Simulation summary

LDA on r²SCAN+rVV10 geometries run on substrate-free HfO2 film 8 cation layers thick, cut parallel to the (100) plane of the tetragonal P42/nmc crystal, indexed on a 3.6 × 3.6 × 5.2 Å cell, with 4 H2O taken up on each face per 37 Å² cell (remark: the same calculation in r2SCAN+rVV10 missed its lab check; it may have no barrier to the lower form; only metastable) finished: surface formation energy (mean of both faces, relative to the crystal and free H2O at 0 K) = -0.9 J m-2
HSE06 on r²SCAN+rVV10 geometries run on a free-standing (100) film of 6 cation layers cut from polar orthorhombic (Pca21) ZrO2, polar axis c, with 3 H2O taken up on each face per 26 Å² cell (remark: the same calculation in r2SCAN+rVV10 missed its lab check) finished: surface formation energy (mean of both faces, relative to the crystal and free H2O at 0 K) = -0.3 J m-2, ΔE_ads per H2O vs. the bare slab (exothermic if negative) = -0.899 eV
r²SCAN on r²SCAN+rVV10 geometries run on nonpolar o-phase (Pbcn) Hf0.5Zr0.5O2 (010) film with 6 layers of metal ions and vacuum on both sides, indexed on a 4.9 × 5.7 × 5.2 Å cell, Hf and Zr in alternate planes, with 2 H2O taken up on each face per 26 Å² cell (remark: the same calculation in r2SCAN+rVV10 missed its lab check; it may have no barrier to the lower form; only metastable) finished: surface formation energy (mean of both faces, relative to the crystal and free H2O at 0 K) = -0.1 J m-2, ΔE_ads per H2O vs. the bare slab (exothermic if negative) = -1.235 eV